| compound | symmetry | functional | net magnetic moment [μB per atom] |
|---|---|---|---|
| tetragonal LaOBr (lanthanum oxybromide) | P4/nmm | PBEsol | 0.0 |